We ran HSE12s on Mn2Si3Ge (Amm2, orthorhombic) and found that its net spin moment is 0.74 μB per atom.
We ran DD-PBE0 on a C-on-O substitution in nickel orthosilicate (Ni2SiO4) (Fd-3m, cubic) (3.12% C doping) and found that its calculated largest E_g near the Fermi energy is 2.296 eV, its calculated electronic gap between occupied and empty levels is 2.296 eV, its total spin magnetic moment of the cell is 30 μ_B and its max. atomic spin moment m_s is 1.672 μ_B.
When a neutral vacant Cu site in BiZnCu (F-43m, cubic) (periodic cell with 24 atoms) is calculated with GGA-PBEsol, the DOS near E_F (about ±0.4 eV) is 0.342 states/eV per atom.
When a P-on-N substitution in Cd2RuC6N6 (P-31m, trigonal) (1 of 18 replaced) is calculated with DD-RSH-CAM, the calculated largest E_g near the Fermi energy is 4.753 eV and the calculated electronic gap between occupied and empty levels is 4.753 eV.
We ran HSE on a Fe-on-Ru substitution in RuW2Ta2 (I4/mmm, tetragonal) (1 of 5 replaced) and found that its DOS near E_F (about ±0.4 eV) is 0.295 states/eV per atom, its spin polarization near the Fermi level is 3.84 %, its total spin magnetic moment of the cell is 1.949 μ_B and its max. atomic spin moment m_s is 2.632 μ_B.
We ran MS-PBEl on Fe3La2 (P-3m1, trigonal) and found that its net spin moment is 0.81 μB per atom.
We ran PBEsol+SOC on CoMnNbHf (F-43m, cubic) and found that its net spin moment is 0.26 μB per atom.
We ran sX-LDA on HgMgI2(11-20) (R-3m, rhombohedral) (12.3 Å slab) and found that its calculated band gap is 1.37 eV.
When In substituting for W (12-fold site) in W (Pm-3n) (1 in 32) is calculated with r²SCAN, the substitution energy is 1.86 eV.
We ran GGA-PBEsol on Zr3SiO(100) (Cmcm, orthorhombic) (5.2 Å slab) and found that its DOS near E_F (about ±0.2 eV) is 0.635 states/eV per atom.
When an In-on-Sn substitution in SnGe7 (C2/m, monoclinic) (1 of 4 replaced) is calculated with GGA-PBEsol, the DOS near E_F (about ±0.4 eV) is 0.138 states/eV per atom.
When SnIr2Ti2 (P4/mbm, tetragonal) is calculated with r²SCAN+SOC, the DOS near E_F (about ±0.4 eV) is 0.399 states/eV per atom.
We ran r²SCAN on a neutral vacant Rh site (site 1 of 3) in Rh5Sc6Ge (Immm, orthorhombic) (periodic cell with 24 atoms) and found that its mean outward displacement of first-shell atoms from the defect site is -0.025 Å and its maximum host-atom displacement is 0.096 Å.
When a (100) slab of barium cobaltite (BaCoO3) (Cmcm, orthorhombic) (11.4 Å slab) is calculated with r²SCAN+rVV10, the IP is 4.48 eV.
We ran MS-PBEl on a Zr-on-Hf substitution (site 2 of 3) in Al2TaHf3C2 (P3m1, trigonal) (1 of 12 replaced) (remark: doubtful: it includes the strain energy of another functional's geometry) and found that its substitution energy is 0.06 eV.
We ran optB86b-vdW on FeTaTi2(110) (P4/mmm, tetragonal) (12.6 Å slab) (remark: doubtful: it includes the strain energy of another functional's geometry) and found that its specific surface energy is 2.41 J/m².
When AgAuSb(110) (F-43m, cubic) (9.1 Å slab) is calculated with r²SCAN (remark: doubtful), the DOS near E_F (about ±0.2 eV) is 0.373 states/eV per atom.
We ran DSH on a neutral vacant P site (7-fold site) in Mg5SrP4 (P-3m1, trigonal) (periodic cell with 40 atoms) (remark: doubtful: the k-mesh, or the interpolation on it, may be too coarse) and found that its calculated largest E_g near the Fermi energy is 0.908 eV, its calculated electronic gap between occupied and empty levels is 0.000 eV, its total spin magnetic moment of the cell is 0.500 μ_B and its max. atomic spin moment m_s is 0.018 μ_B.
We ran r²SCAN+rVV10 on Na2AgBi3ZrS8 (C2/m) (remark: doubtful: it includes the strain energy of another functional's geometry) and found that its heat of formation is -0.97 eV/atom.
When Ag substituting for Pt in Sc4Pt2PdCu (R-3m) (1 in 8) is calculated with r²SCAN+rVV10+SOC, the DOS near E_F (about ±0.4 eV) is 0.589 states/eV per atom.
We ran r²SCAN on CuAl6 (R-3) and found that its unit cell dimension a is 7.370 Å, its lattice parameter c is 6.792 Å, its mass per unit volume is 3.515 g/cm^3, its average nearest-neighbor distance is 2.724 Å and its mean interatomic distance between copper and its 12 nearest neighbouring atoms is 2.767 Å.
We ran r²SCAN on a W-on-vanadium substitution in MoVTa2C2 (P3m1, trigonal) (1 of 4 replaced) and found that its DOS near E_F (about ±0.4 eV) is 0.401 states/eV per atom.
When Pd2NiCo4Fe (Cm, monoclinic) is calculated with PET-OMat-S (machine-learned potential), the polycrystalline transverse sound velocity is 2.890 km/s and the θ_D from the mean sound velocity is 416.6 K.
When ZnNiIrBa (R3m, rhombohedral) is calculated with GGA-PBEsol, the frequency of the lowest Γ-point optical mode (negative values denote imaginary frequencies) is 51.07 cm⁻¹.